* CsAlTe3 in P21/c, no. 14: r2SCAN+rVV10 bulk modulus B_0 13 GPa
* Ca2SnO4(001) slab in Pbca, no. 61: r2SCAN surface energy σ 1.0 J m⁻²